Computed values

scheelite-type TcAgO₄
functional: r²SCAN
a-axis lattice constant: 5.292 Å
c-axis lattice parameter: 11.59 Å
crystal density: 5.519 g/cm^3
mean nearest-neighbour (NN) spacing: 1.854 Å
shortest Ag–X distance (X in the first shell): 2.497 Å
d_max from Ag to its first coordination shell: 2.578 Å
observed: a = 5.319, c = 11.875 Å (scheelite, X-ray diffraction)

TaK₃O₈ [I-42m], +0.75% biaxial strain in the (001) plane
functional: r²SCAN
m_e*: 1.47 m0

Sn₃STe₂ [P-3m1], P-3m1 order with 33% unlike pairs
functional: PET-OMAD-S (machine-learned potential)
average volume per atom: 28 Å3/atom

Al₃AsSb₂ [I-4m2]
functional: PBEsol
calculated direct band gap: 0.913 eV

SnSi3CGe3 [Cm], +2.4% uniaxial strain along [001]
functional: PET-MAD-S 1.6 (machine-learned potential)
average volume per atom: 20 Å3/atom

PdRuGe₂ [P2₁]
functional: PBE
average volume per atom: 15 Å3/atom

Ga2TeS [R-3m]
functional: vdW-DF-cx
average volume per atom: 22 Å3/atom

ZnSiO₃ [Pmn2₁]
functional: r²SCAN
m_e*: 0.43 m0

NbTaC₂ [P-3m1]
functional: PBEsol
average volume per atom: 11 Å3/atom

W₄S₃Se₄Te [P3m1], at 1.5 GPa
functional: GFN1-xTB (tight binding)
calculated direct band gap: 1.408 eV

NbTa₃C₄ [Cmmm]
functional: revPBE
remark: doubtful: it includes the strain energy of another functional's geometry
total energy with respect to the I4/mmm-ordered phase: -1.403 meV per atom

D03 AlFe₃, on the lattice of Fe3Ga
functional: PBE
near-Fermi-level density of states (DOS, window half-width ≈ 0.2 eV): 0.909 states/eV per atom
average band velocity magnitude at E_F: 2.515 10⁵ m/s
DOS spin polarization near E_F: -51.38 %
maximum spin magnetic moment on a single atom: 2.379 Bohr magnetons
observed: unstrained AlFe3 (ordered bcc, Fm-3m): ordered moment = 2.14 μB (for Fe, Fe site with eight Fe neighbours)

wurtzite BeS [P6₃mc], at 20 GPa
functional: PBE
total (electronic + ionic) dielectric constant: 7

ZrHf₂Ge₂O₁₀ [R3m]
functional: PBEsol
calculated direct band gap: 2.057 eV

Pd₂LaP₂ [I4/mmm], +3.6% biaxial strain in the (001) plane
functional: PBEsol
near-Fermi-level density of states (DOS, window half-width ≈ 0.2 eV): 0.323 states/eV per atom
elastic strain energy: 21.67 meV per atom
average in-plane stress (σ_xx + σ_yy)/2 (tensile > 0): 5.488 GPa

Ga₄In₃As₃Sb₄ [R3m], +1.5% uniaxial strain along [0001]
functional: MACE-MPA-0+D3(BJ) (machine-learned potential)
elastic strain energy: 1.677 meV per atom
stress along the uniaxial loading direction (positive for tension): 1.245 GPa